{"compound": "Re(O)H⁻ + O dissociation channel of electron attachment to an isolated ReO2H molecule", "method": "CCSD(T)//ωB97X-D3(BJ)", "remark": "not checked against measurements; a ground state's spin is unsure", "thermochemical reaction threshold ΔE(0 K) [eV]": 5.46}